First-principles data

Q: What does DFT-HSE06 give for an Au_Ti center in tetragonal strontium titanate in No. 140 (charge -2, spin 1/2, about C1 symmetry, nucleus: Ti with 6 O at 1.81 to 2.03 Å, 3.92 Å from the atom with the most spin) (remark: hardly checked against measurements for such a metal; this charge is never the stable one; some of the distortion may be the host's own)?
A: The ⁴⁷Ti isotropic hyperfine coupling constant is -7.71 MHz and the ⁴⁷Ti anisotropic hyperfine coupling b (A∥ = a + 2b) is -1.15 MHz.

Task: estimate the DD-PBE0 on HSE06 geometries result for a Mn_Ti center in rutile titanium dioxide in No. 136 (charge +1, spin 2, about C1 symmetry, nucleus: Ti with 6 O at 1.81 to 2.19 Å, 3.82 Å from the atom with the most spin, mean of 2 alike) (remark: hardly checked against measurements for such a metal; a lower, rearranged state exists).
Answer: ⁴⁷Ti isotropic hyperfine coupling constant 0.52 MHz and ⁴⁷Ti anisotropic hyperfine coupling b (A∥ = a + 2b) 0.04 MHz